DFT results

| formula | case | functional | remark | longest Al-H bond length within the adsorbate [Å] |
|---|---|---|---|---|
| AlH3(N(CH3)3) adsorbed on Al-terminated γ-TiAl(110) precovered with 3.7 N(CH3)2 per nm² | periodic surface cell of 1.37 square nanometres | rev-vdW-DF2 | the layer rearranges into a higher form than its reference, and a lower one may exist; an adsorbed state may be short-lived | 1.94 |